Calculated properties

PBEsol gives Mo_3 adsorbed on TMS-functionalized α-cristobalite SiO2(101) (2.4 O-TMS and 2.4 OH groups per nm²) (most stable structure located, not reacted with the substrate) (remark: the same calculation in r2SCAN+rVV10 missed its lab check; may include a change of the surface itself; an atom lies within the surface; rests on an intact structure that is metastable against reacting with the surface; the program warned about an electronic state) a formation energy per atom with respect to bulk metal of 4.21 eV and a binding energy per atom relative to free atoms (positive = bound) of 2.91 eV.

r2SCAN+rVV10 predicts that N adsorbed on the clean a-InGaZnO4 surface (0.86/nm² coverage) (remark: one small patch, and a learned potential made the glass; a bond of the surface opens) has a total Bader charge summed over the adsorbate atoms, net of nuclear charge of -0.41 e, an adsorption-induced vacuum level shift of -0.08 eV and an absolute Hirshfeld spin moment of the adsorbate of 0.66 μ_B.